First-principles data

An O atom (bonded to 2 In and 1 Zn at 1.96 to 2.07 Å) in amorphous indium gallium zinc oxide with an atomic ratio of In:Ga:Zn = 3:1:2 (no defects, quench #4) was studied in r2SCAN with semicore states (remark: such values missed their lab check; a learned potential made the glass), where its ¹⁷O NMR quadrupolar coupling parameter C_Q equals -4.25 MHz.
Within LAK on r2SCAN geometries, an In atom (bonded to 5 O; 3.72 Å from the defect) at an O vacancy (charge +2; the missing O was bonded to 1 In and 2 Zn; nearest metals In at 2.4 Å, Zn at 2.4 Å, Zn at 2.7 Å, In at 3.6 Å and In at 3.7 Å) in amorphous ternary oxide containing indium and zinc in a mole ratio of 5 to 1 (remark: such values missed their lab check, which had only other elements; a learned potential made the glass) is found to have a C_Q (e²qQ/h) of ¹¹⁵In of 225 MHz.
Within optB88-vdW//rev-vdW-DF2, carbon adatom layer on the aluminum-terminated NiAl(100) surface (slab area 1.0 × 10⁻¹⁴ cm² per cell) (remark: not checked against measurements) is found to have an average formation energy per adsorbate at a coverage of 1.0 nm⁻², relative to gas-phase CH$_{4}$ and H$_{2}$ of 0.96 eV, an average formation energy per adsorbate at a coverage of 4.0 nm⁻², relative to gas-phase CH$_{4}$ and H$_{2}$ of 1.27 eV, an average formation energy per adsorbate at a coverage of 6.0 nm⁻², relative to gas-phase CH$_{4}$ and H$_{2}$ of 1.49 eV, an average formation energy per adsorbate at a coverage of 8.0 nm⁻², relative to gas-phase CH$_{4}$ and H$_{2}$ of 1.58 eV and an average formation energy per adsorbate at a coverage of 12.1 nm⁻², relative to gas-phase CH$_{4}$ and H$_{2}$ of 2.18 eV.
A Zn atom (bonded to 4 O; 2.82 Å from the defect) at an O vacancy (charge +2; the missing O was bonded to 3 In; nearest metals In at 2.2 Å, In at 2.5 Å, Ga at 2.7 Å, Zn at 2.7 Å and Zn at 2.8 Å) in amorphous indium gallium zinc oxide with an atomic ratio of In:Ga:Zn = 2:1:1 was studied in r2SCAN (remark: such values missed their lab check; a learned potential made the glass; includes a lasting rearrangement of the glass), where its nuclear quadrupole coupling constant C_Q of ⁶⁷Zn equals 25.3 MHz and its η (EFG) equals 0.09.
Within HSE06, an interstitial W atom (W$_{\mathrm{i}}$) in α-GaN (total magnetization (μB): 0 for q = +6, 1 for q = +5, metastable minimum for q = +5) (remark: the same atoms are lower as another defect; an unsure charge correction) is found to have a ΔQ in the one-dimensional configuration coordinate diagram (+6/+5) of 2.58 amu^½ Å and a maximum atomic displacement between charge states +6 and +5 of 0.14 Å.
Within PBEsol on rescaled RPBE geometries, C trapped at a vacancy in Ni in Fm-3m (ferromagnetic, C next to 6 Ni) (remark: not checked against measurements) is found to have an interstitial C–vacancy binding energy without zero-point correction (positive = attractive) of 0.12 eV and a vacancy trapping energy of interstitial carbon (ZPE from RPBE, positive if trapping is favorable) of 0.12 eV.
Within r2SCAN, Al on In's site at the inversion domain boundary of the type IDB* on (10-10) in InN in P63mc (charge 0) (remark: not checked against measurements) is found to have an E$_{seg}$ at the site nearest the fault plane, negative for binding of -0.045 eV and a minimum segregation energy among sites near the fault, negative if attractive of -0.112 eV.
Within RPBE-D3(0) on r2SCAN+rVV10 geometries, an isolated Cl atom on free-standing pristine single-layer 1H-WS$_{2}$ (remark: r2SCAN+rVV10 missed the one such barrier measured; the atom probably desorbs more easily than it passes; partly strain, at r2SCAN+rVV10's lattice constant) is found to have a barrier height for translocation through the sheet starting from where it lands of 8.82 eV.
the aqueous conversion of [Mo(OH)4(H2O)2] (distorted octahedral, triplet) to [MoO(OH)2(H2O)2] (square pyramidal, singlet) (liquid water as the balancing species) was studied in ωB97M-V/SMD//B3LYP-D4 with no outer waters (remark: not checked against measurements), where its standard-state Gibbs free energy change (25 °C) equals 14.5 kJ mol⁻¹.
Ti-doped polar orthorhombic ZrO$_{2}$ (Pca2₁) with Ti on 12.5% of cation sites ((111) film, biaxial strain ε = 0%, one quasi-random cation arrangement in a Zr$_{28}$Ti$_{4}$O$_{64}$ cell) was studied in LDA (remark: not checked against measurements), where its ε$_{r}$^S (static, mean) equals 28.4, its ε$_{zz}$^S (static, z along the film normal) equals 28.1, its orientationally averaged ε$_{∞}$ equals 5.78, its static k value along the long a-axis at fixed strain equals 24.2, its ε$_{b}$ at fixed strain (static) equals 31.0 and its static k value along the polar c axis at fixed strain equals 29.9.
An O atom (bonded to 3 In and 1 Zn; 2.67 Å from the defect) at an O vacancy holding one H (charge -1; as H on metal; the missing O was bonded to 1 In, 1 Ga and 2 Zn; nearest metals In at 1.4 Å, In at 2.1 Å, In at 2.1 Å, Zn at 3.0 Å and Ga at 3.4 Å) in amorphous indium gallium zinc oxide with an atomic ratio of In:Ga:Zn = 4:2:3 was studied in r2SCAN (remark: such values missed their lab check; a learned potential made the glass; metals trap two of the electrons, and in HSE06 such forms are almost never as stable as charge +1), where its ¹⁷O NMR quadrupolar coupling parameter C_Q equals 3.04 MHz and its η (EFG) equals 0.18.
Within r2SCAN on r2SCAN+rVV10 geometries, the reaction Si-O + HCl → Si-Cl + H-O of one molecule with one Si-O bond in organosilicate glass (SiCOH) with CH3/Si = 2/3 (Si$_{27}$C$_{18}$O$_{45}$H$_{54}$ model) (a single typical 1.62 Å bond between the attacked Si (bound to 4 O) and the leaving O (bound to 2 Si, bond angle 139°)) (remark: the same calculation in r2SCAN+rVV10 missed its lab check on reaction energies; the glass is a bond-switching model) is found to have a reaction energy ΔE referenced to the isolated molecule and the bare glass, negative if favorable of 0.58 eV.
Within HSE06 on r2SCAN geometries, an O atom (bonded to 2 Ga and 1 Zn; 1.88 Å from the defect) at an O vacancy holding two H (charge +2; as one H on metal and a hydroxyl; the missing O was bonded to 2 Ga and 1 Zn; nearest metals Ga at 1.7 Å, Ga at 2.1 Å, Zn at 2.2 Å, Zn at 3.3 Å and Zn at 3.5 Å) in amorphous Ga-Zn oxide (Ga:Zn = 1:1) (remark: such values missed their lab check; a learned potential made the glass) is found to have a ¹⁷O NMR quadrupolar coupling parameter C_Q of 3.99 MHz.
a two-atom system of uncharged Br and Pb in free space (different orbitals for different spins, lowest state found) was studied in scalar-relativistic r2SCAN, where its expectation value of the total spin-squared operator S² at r = 0.8 Å equals 0.77, its expectation value of the total spin-squared operator S² at r = 0.9 Å equals 0.77, its expectation value of the total spin-squared operator S² at r = 1 Å equals 0.76, its expectation value of the total spin-squared operator S² at r = 1.1 Å equals 0.76, its expectation value of the total spin-squared operator S² at r = 1.2 Å equals 0.76 and its expectation value of the total spin-squared operator S² at r = 1.3 Å equals 0.76.
Within r2SCAN with HSE06 band edges, an interstitial Al atom (Al$_{\mathrm{i}}$) in m-ZrO$_{2}$ (at the chemical-potential limit giving the lowest formation energy, Δμ(Al) = -0.49 eV (elemental reference)) (remark: a lower state may be missing; not checked against measurements) is found to have an E$_{f}$(q = +3, E$_{F}$ = E$_{VBM}$) of -8.90 eV, an E$_{f}$(q = +1, E$_{F}$ = E$_{VBM}$) of -0.29 eV and a defect formation energy at mid-gap of -1.09 eV.
NH$_{2}$O⁻-mediated Si–N bond breaking in the Si(OH)$_{3}$-NH$_{2}$ cluster model of silicon nitride in water (with 3 extra explicit water molecules and 1 M etchant, via an associative route) was studied in ωB97M-V/SMD//B3LYP-D4 (remark: this method missed its lab check; ωB97M-V's Si-N barriers are far below those from measured etch rates), where its gas-phase electronic contribution to ΔG‡ at 25 °C equals 45.2 kJ mol⁻¹, its ΔΔG‡_solv (continuum model, 25 °C) equals -3.5 kJ mol⁻¹, its zero-point vibrational energy (ZPVE) contribution to the Gibbs energy of activation at 25 °C equals -4.7 kJ mol⁻¹, its thermal enthalpy contribution to the Gibbs free energy of activation at 25 °C equals -5.6 kJ mol⁻¹ and its activation entropy term −TΔS‡ at 25 °C equals 13.3 kJ mol⁻¹.
Within transition-state theory on r2SCAN+rVV10, tricarbonyl(2,3-dimethylbutadiene)ruthenium adsorbed on a full inhibitor layer of trimethoxy(propyl)silane (bound by Si(nPr)(OMe)3 + H* → SiC5H13O2* + CH4O; 2.8 per nm²) on a-SiO$_{2}$ with a surface OH coverage of 4.1 per nm² (cell footprint 1.45 nm², gas pressure set to 10 Pa) (remark: not checked against measurements; one patch of a glass that a learned potential made; the slab has a lower form; with estimated vibrations) is found to have a base-10 logarithm of the equilibrium fractional coverage of the intact adsorbate at 250 °C, without reactions of -9.6.
An In atom (bonded to 5 O; to 6 O without the defect; 2.07 Å from the defect) at an O vacancy (charge 0; the missing O was bonded to 2 In and 2 Zn; nearest metals In at 1.7 Å, Zn at 1.9 Å, In at 2.1 Å, Zn at 2.1 Å and Ga at 3.4 Å) in low-density amorphous structure of InGaZnO$_{4}$ at 5.24 grams per cubic centimetre was studied in r2SCAN (remark: not checked against measurements; a learned potential made the glass; with the core hole its sign may differ), where its In 1s BE shift (initial state only) vs. mean In BE of the defect-free film equals -0.29 eV and its initial-state chemical shift of the In 1s XPS binding energy from the same atom's defect-free value equals 0.29 eV.
Within ωB97M-V//ωB97X-D3(BJ), the gas-phase dissociative ionization e⁻ + EtCOOH → CH3CH2CO2 + H⁺ + 2 e⁻ (parent molecule: propionic acid) is found to have a thermodynamic threshold (T = 0 K) of 18.15 eV.
N on O's site in wurtzite ZnO in P63mc (charge -1, no free-carrier scattering, 1e20 defects/cm³) was studied in PBEsol (partly with r2SCAN force constants) + T-matrix and Boltzmann transport (remark: the same calculation in r2SCAN missed its lab check on dopants that give free carriers; the defect's scattering is probably a little low), where its in-plane (⊥ c) lattice thermal conductivity at room temperature equals 42.8 W/m·K and its c-axis lattice thermal conductivity κ$_{L}$ at room temperature equals 46.2 W/m·K.
Within harmonic transition-state theory on rev-vdW-DF2, the reaction CCCCHO* + O* → CCCCO* + OH* on Mo(110) (remark: this method missed its lab check on barriers) is found to have a lg(k$_{f}$/s⁻¹) at 200 °C, site-normalised, unit coverages of -7.1, a lg(k$_{f}$/s⁻¹) at 300 °C, site-normalised, unit coverages of -3.6, a lg(k$_{f}$/s⁻¹) at 400 °C, site-normalised, unit coverages of -1.0 and a log10 of the backward rate constant in site⁻¹ s⁻¹ at 300 °C and unit coverages of 8.2.
the reaction CuCl* + H* → Cu* + HCl* on Al-terminated θ-CuAl2(001) was studied in optB88-vdW//rev-vdW-DF2 (remark: this method puts whole depositions too far uphill; the surface itself rearranges), where its reaction energy with each species adsorbed separately equals 1.56 eV.
An N atom (in C3H9AlNO; bonded to 2 H and Al) of the adsorbed product of the step N-AlMe(OiPr)* + NH3 → N-Al(NH2)(OiPr)* + CH4 (earlier: AlMe2(OiPr) monomer binds at N-H and loses Me as CH4) on Si$_{3}$N$_{4}$(0001) (β phase, NH$_{2}$: 6.0 nm⁻², NH: 6.0 nm⁻²) (at a coverage of 0.67/nm²) was studied in r2SCAN+rVV10 (remark: the product may have lower forms), where its d_N-H equals 1.01 Å, its d_N-Al equals 1.85 Å and its perpendicular height above the outermost heavy atom of the adsorbate-free substrate equals 1.7 Å.
Within B2GP-PLYP-D3(BJ)//ωB97X-D3(BJ), gaseous SiH2(thf) (name: dihydrido(tetrahydrofuran)silicon) (remark: not checked against measurements) is found to have a vertical IP of 7.25 eV, an adiabatic ionization potential of 6.42 eV, an adiabatic electron affinity (AEA) with the anion as a loose complex of fragments of 0.34 eV and an anion vertical detachment energy (anion consists of loosely bound fragments) of 1.28 eV.